Computed values

| Crystal | Space group | Case | Functional | Result |
|---|---|---|---|---|
| orthorhombic Cs4CdFeF8 | Cmmm | - | DFT (r2SCAN) | largest atomic spin magnetic moment 3.526 μ_B; mixing enthalpy with respect to I4/mmm Cs2CdF4 and I4/mmm Cs2FeF4 -2.750 meV atom⁻¹ |
| monoclinic YAu3Ga2 | C2/m | (1 0 0) surface, 22.9 Å thick layer | WC | mean density of states in a window of roughly ±0.2 eV centred on E_F 0.376 states/eV per atom |